Simulation summary

| Crystal | Space group | System | Theory | Remark | Result | experimental value |
|---|---|---|---|---|---|---|
| RbAlI$_{4}$O$_{12}$ | C2 | - | LDA | doubtful: it includes the strain energy of another functional's geometry | formation enthalpy -0.9 eV/atom | - |
| Ta$_{2}$Mo$_{5}$ | R$\bar{3}$m | under biaxial strain of +1% in the (10$\bar{1}$0) plane | r2SCAN | - | unit-cell edge length a 4.487 Å; cell parameter along the c axis 19.62 Å; crystal density 12.14 g/cm^3; average distance from each atom to its closest neighbor 2.714 Å; smallest first-neighbour distance of tantalum 2.737 Å; distance from Ta to its farthest first-shell neighbor 3.201 Å | - |
| CrIr$_{3}$Ru$_{2}$ | Amm2 | - | MACE-MPA-0 (machine-learned potential) | - | formation enthalpy -0.1 eV/atom | - |
| HfCo8 | I4/mmm | - | HSE06 | - | computed energy gap 0.0 eV | - |
| Ba$_{2}$CoAl | R3m | - | HSE06 | - | C44 1.73 GPa | - |
| CrTa$_{4}$NbC$_{6}$ | P2/m | - | HSE06 | - | net spin moment 0.2 μB/atom | - |
| Sc2H2IBr3 | P3m1 | - | sX-LDA | - | computed smallest direct gap 2.968 eV | - |
| ZnGa$_{2}$S$_{4}$ (zinc thiogallate) | P$\bar{3}$m1 | 4 GPa | HSE06+D3 | - | unit-cell edge length a 3.630 Å; cell parameter along the c axis 23.08 Å; crystal density 4.200 g/cm^3; average distance from each atom to its closest neighbor 2.259 Å; smallest first-neighbour distance of gallium 2.170 Å; distance from Ga to its farthest first-shell neighbor 2.578 Å | ZnGa2S4 (defect chalcopyrite, I-4) at ambient pressure: density = 3.8 g/cm³ (structure assignment uncertain) |
| Sc$_{8}$AsPS$_{4}$ | Amm2 | - | r2SCAN | - | volume per atom 19 Å³/atom | - |
| CaLaIrZn | Amm2 | - | HSE06 | - | volume per atom 25 Å³/atom | - |
| Co$_{2}$Ga$_{2}$S$_{5}$ | P6$_{3}$/mmc | - | rev-vdW-DF2 | - | volume per atom 17 Å³/atom | - |
| Rb$_{4}$O$_{8}$ICl$_{3}$ | Imm2 | -2% uniaxial strain parallel to [010] | r2SCAN | - | distance from O to its farthest first-shell neighbor 1.869 Å; average transverse strain 0.448 % | - |
| Ti$_{2}$TaC | P6$_{3}$/mmc | - | r2SCAN | - | volume per atom 14 Å³/atom | - |
| Mo3WSe12 | Cm | - | SCAN+rVV10 | doubtful: it includes the strain energy of another functional's geometry | formation enthalpy -0.1 eV/atom | - |
| S (sulfur) | P2$_{1}$/c | -2.4% uniaxial strain parallel to [001] | r2SCAN+D3(BJ) | - | hole eff. mass (directional harmonic avg.) 1.210 m_e; E(ε) − E(0) 0.694 meV/atom; uniaxial stress (tension positive) -0.303 GPa | - |
| LaAgAuGa$_{2}$ | P4/nmm | - | rVV10 | - | bulk modulus B 76 GPa | - |